Computed values

We ran rVV10 on SiS2-type beryllium chloride (-1% biaxial strain in the (100) plane) and found that its hole mass (harmonic mean over directions) is 2.822 m_e, its energy relative to the unstrained cell is 0.655 meV/atom and its mean in-plane stress, positive in tension is -0.490 GPa. When 2H-gallium phosphide (+0.5% uniaxial strain along [1-100]) is calculated with PBEsol, the hole mass (harmonic mean over directions) is 0.271 m_e, the energy relative to the unstrained cell is 0.174 meV/atom and the uniaxial stress, positive in tension is 0.705 GPa. Experiment gives unstrained GaP (phase not stated) a hole mass of 0.6 m_e (4 K). We ran PBEsol on ZnMg$_6$S$_7$ in R$\bar{3}$m, no. 166 and found that its hole mass (harmonic mean over directions) is 0.861 m_e. When AlYIn$_2$N$_4$ in P1, no. 1 is calculated with mBJ (remark: doubtful), the hole mass (harmonic mean over directions) is 1.645 m_e. We ran LDA on Pb2ZnBr6 in I4/mmm and found that its hole mass (harmonic mean over directions) is 0.879 m_e. We ran GLLB-SC on MgCd$_2$S$_3$ in P3m1, no. 156 (+3.6% biaxial strain in the (0001) plane, other dimensions held) and found that its hole mass (harmonic mean over directions) is 0.505 m_e. We ran PBE+D3 on Al$_2$GaIn$_3$N$_6$ in Cm, no. 8 (+2% biaxial strain in the (100) plane) and found that its hole mass (harmonic mean over directions) is 0.330 m_e. When cubic lithium bismuthide (-0.75% uniaxial strain along [111]) is calculated with PBEsol, the hole mass (harmonic mean over directions) is 0.189 m_e, the energy relative to the unstrained cell is 0.409 meV/atom and the uniaxial stress, positive in tension is -0.681 GPa. When SnPtS4 in C2/m (-1% biaxial strain in the (100) plane) is calculated with LDA, the hole mass (harmonic mean over directions) is 0.488 m_e, the energy relative to the unstrained cell is 2.145 meV/atom and the mean in-plane stress, positive in tension is -1.778 GPa. When SnMg$_2$Se$_3$ in Immm, no. 71 (on the lattice of Mg2SnS3) is calculated with PBE, the hole mass (harmonic mean over directions) is 0.173 m_e. We ran PBEsol on a 2D sheet of BiSnSbTe$_4$ and found that its hole mass (harmonic mean over directions) is 0.444 m_e. When Ga$_2$InN$_3$ in P3m1, no. 156 is calculated with PBE, the hole mass (harmonic mean over directions) is 0.243 m_e. We ran r2SCAN on ordered SrZr$_{0.25}$Ti$_{0.75}$O$_3$ in Pmmm, no. 47 (at 2 GPa) and found that its hole mass (harmonic mean over directions) is 1.286 m_e. When spinel magnesium scandium selenide is calculated with PBE, the hole mass (harmonic mean over directions) is 0.418 m_e. We ran PBE+SOC on a 2D sheet of molybdenum ditelluride (MoTe$_2$) and found that its hole mass (harmonic mean over directions) is 0.637 m_e. We ran PBE on rhombohedral BaSnF6 in R-3 (+1.5% biaxial strain parallel to (0001), zero out-of-plane strain) (remark: doubtful) and found that its hole mass (harmonic mean over directions) is 3.701 m_e. We ran r2SCAN on PbGeO$_2$ in P4/nmm, no. 129 (remark: doubtful) and found that its hole mass (harmonic mean over directions) is 1.151 m_e. We ran PBE on tetragonal potassium hexachlorostannate in P4/mnc, no. 128 (-3% uniaxial strain along [001]) (remark: doubtful) and found that its hole mass (harmonic mean over directions) is 1.743 m_e. When HgPbSSe in Pmm2, no. 25 is calculated with r2SCAN (remark: doubtful), the hole mass (harmonic mean over directions) is 0.889 m_e. We ran PBE on ordered LiTa$_{0.5}$Nb$_{0.5}$O$_3$ in P4/m, no. 83 (at 1.5 GPa) and found that its hole mass (harmonic mean over directions) is 1.785 m_e. When ordered Ge$_{0.5}$Si$_{0.5}$O$_2$ in C2, no. 5 is calculated with PBE (remark: doubtful), the hole mass (harmonic mean over directions) is 3.357 m_e. We ran PBEsol on TiHfLaKO$_6$ in Pmm2, no. 25 (+2.4% biaxial strain in the (100) plane, other dimensions held) (remark: doubtful) and found that its hole mass (harmonic mean over directions) is 1.855 m_e and its energy relative to the unstrained cell is 14.12 meV/atom. We ran r2SCAN+rVV10 on LiYPCl in R3m (+2.25% biaxial strain in the (0001) plane, other dimensions held) (remark: doubtful: a control may not isolate what it is meant to, or may not be quite as described) and found that its hole mass (harmonic mean over directions) is 1.955 m_e, its energy relative to the unstrained cell is 7.459 meV/atom and its mean in-plane stress, positive in tension is 2.481 GPa. We ran r2SCAN+D3(BJ) on a 2D sheet of WSeTe (+2% biaxial strain in its plane) (remark: doubtful) and found that its hole mass (harmonic mean over directions) is 3.173 m_e.